Task: estimate the r²SCAN result for Pb2As3O6Br in P21/m.
Answer: mass-specific isochoric heat capacity at 298 K 0.302 kJ/(kg K)